First-principles data

- hexagonal SmRh₆Ge₄ (P-6m2, #187): r²SCAN DOS within ~0.4 eV of EF 0.844 states/eV per atom, spin polarization near EF 54.10 %
- tetragonal Ba₂Au₅As₃ (P-4m2, #115), Au_Ba×, supercell size: 30 atoms, reference: pure elements: PET-OMAD-S (machine-learned potential) (remark: doubtful: the cell isn't fully relaxed) defect formation energy 3.4 eV
- monoclinic Ba₂SiSe₂S₃ (Cm, #8): GGA-PBEsol (remark: doubtful) electron effective mass 0.59 m_e
- tetragonal LaRhNiSnAs (101) surface (P4/nmm, #129), d_slab = 11.9 Å: r²SCAN average nearest-neighbor distance 2.549 Å, vertical distance between the film's topmost and bottommost nuclei 10.85 Å, shortest nearest-neighbor distance 2.316 Å